DFT results

PBEsol (partly with r2SCAN force constants) + T-matrix and Boltzmann transport run on zincblende aluminium phosphide in F-43m, No. 216, molybdenum atom occupying an aluminum lattice site (Mo_Al), RTA at 300 K, q = +1, S = 2/2, n_def = 1×10²⁰ cm⁻³, without phonon–carrier scattering (remark: the same calculation in r2SCAN missed its lab check on dopants that give free carriers; the defect's scattering is probably a little low; leaves out scattering by the defect's spin or reorientation) finished: phonon frequency (below which 50% of the heat is carried) = 2.1 THz, phonon mean free path (below which 50% of the heat is carried) = 130 nm
r2SCAN + T-matrix and Boltzmann transport run on beta-gallia in C2/m, No. 12, aluminum atom occupying a gallium lattice site (Al_Ga), tetrahedral Ga site, neutral, 1e20 defects/cm³, 300 K, relaxation-time approximation (remark: this method missed its lab check) finished: phonon frequency (below which 50% of the heat is carried) = 2.2 THz, phonon mean free path (below which 50% of the heat is carried) = 86 nm
PBEsol (partly with r2SCAN force constants) + T-matrix and Boltzmann transport run on α-aluminium oxide in R-3c, No. 167, zinc interstitial (Znᵢ), BTE-RTA, T = 300 K, q = +2, n_def = 1e20 cm⁻³, carrier-phonon scattering not included (remark: the same calculation in r2SCAN missed its lab check on dopants that give free carriers; the defect's scattering is probably a little low) finished: phonon frequency (below which 50% of the heat is carried) = 3.9 THz, phonon mean free path (below which 50% of the heat is carried) = 52 nm
r2SCAN + T-matrix and Boltzmann transport run on B1 magnesia, V_O, BTE-RTA at 300 K, neutral defect density of 1e20 cm^-3 (remark: this method missed its lab check; the change in the bonds probably reaches beyond the atoms calculated; a lower structure may have been missed; this charge state may not be the stable one) finished: phonon frequency (below which 50% of the heat is carried) = 6.3 THz, phonon mean free path (below which 50% of the heat is carried) = 39 nm
HSE06 (partly with r2SCAN force constants) + T-matrix and Boltzmann transport run on zinc-blende GaAs in F-43m, Br on As's site, charge +2, no free-carrier scattering, 1e20 defects/cm³, 300 K, relaxation-time approximation (remark: the same calculation in r2SCAN missed its lab check on dopants that give free carriers; the defect's scattering is probably a little low) finished: phonon frequency (below which 50% of the heat is carried) = 1.4 THz, phonon mean free path (below which 50% of the heat is carried) = 260 nm
PBEsol (partly with r2SCAN force constants) + T-matrix and Boltzmann transport run on baddeleyite-type hafnium dioxide, arsenic atom occupying a hafnium lattice site (As_Hf), BTE-RTA, T = 300 K, q = -1, n_def = 1e20 cm⁻³, carrier-phonon scattering not included (remark: the same calculation in r2SCAN missed its lab check on dopants that give free carriers; the defect's scattering is probably a little low; the host's anharmonic force constants fit less well than usual) finished: phonon frequency (below which 50% of the heat is carried) = 2.2 THz, phonon mean free path (below which 50% of the heat is carried) = 42 nm
PBEsol (partly with r2SCAN force constants) + T-matrix and Boltzmann transport run on zincblende indium(III) arsenide, silicon atom occupying an indium lattice site (Si_In), BTE-RTA, T = 300 K, q = +1, n_def = 1e20 cm⁻³, carrier-phonon scattering not included (remark: the same calculation in r2SCAN missed its lab check on dopants that give free carriers; the defect's scattering is probably a little low; the host's gap nearly or wholly closes in this functional) finished: phonon frequency (below which 50% of the heat is carried) = 0.93 THz, phonon mean free path (below which 50% of the heat is carried) = 340 nm
r2SCAN + T-matrix and Boltzmann transport run on diamond cubic silicon in Fd-3m, No. 227, antimony substitutional (Sb_Si), BTE-RTA, T = 300 K, q = +1, n_def = 1e20 cm⁻³, carrier-phonon scattering not included (remark: this method missed its lab check on dopants that give free carriers) finished: phonon frequency (below which 50% of the heat is carried) = 1.7 THz, phonon mean free path (below which 50% of the heat is carried) = 610 nm
PBEsol (partly with r2SCAN force constants) + T-matrix and Boltzmann transport run on 4H-silicon carbide in P6₃mc, No. 186, manganese atom occupying a silicon lattice site (Mn_Si), 4H polytype, quasi-cubic (k) Si site, charge +1, 2 unpaired electrons, no free-carrier scattering, 1e20 defects/cm³, 300 K, relaxation-time approximation (remark: the same calculation in r2SCAN missed its lab check on dopants that give free carriers; the defect's scattering is probably a little low; leaves out scattering by the defect's spin or reorientation; from a small supercell, whose images affect the defect strongly) finished: phonon frequency (below which 50% of the heat is carried) = 3.3 THz, phonon mean free path (below which 50% of the heat is carried) = 1100 nm
HSE06 (partly with r2SCAN force constants) + T-matrix and Boltzmann transport run on beta-silicon nitride, hydrogen interstitial (Hᵢ), BTE-RTA, T = 300 K, q = +1, n_def = 1e20 cm⁻³, carrier-phonon scattering not included (remark: the same calculation in r2SCAN missed its lab check on dopants that give free carriers; the defect's scattering is probably a little low; this method makes the pure crystal's conductivity far too high) finished: phonon frequency (below which 50% of the heat is carried) = 4.5 THz, phonon mean free path (below which 50% of the heat is carried) = 290 nm
PBEsol (partly with r2SCAN force constants) + T-matrix and Boltzmann transport run on zinc-blende GeSi in F-43m, Hf on Si's site, ordered model, neutral, 1e20 defects/cm³, 300 K, relaxation-time approximation (remark: the same calculation in r2SCAN missed its lab check; from a small supercell, whose images affect the defect strongly; the real, disordered material conducts heat much less well) finished: phonon frequency (below which 50% of the heat is carried) = 1.6 THz, phonon mean free path (below which 50% of the heat is carried) = 100 nm
r2SCAN + T-matrix and Boltzmann transport run on zincblende boron arsenide, magnesium interstitial (Mgᵢ), BTE-RTA, T = 300 K, q = +2, n_def = 1e20 cm⁻³, carrier-phonon scattering not included (remark: this method missed its lab check on dopants that give free carriers) finished: phonon frequency (below which 50% of the heat is carried) = 3.0 THz, phonon mean free path (below which 50% of the heat is carried) = 520 nm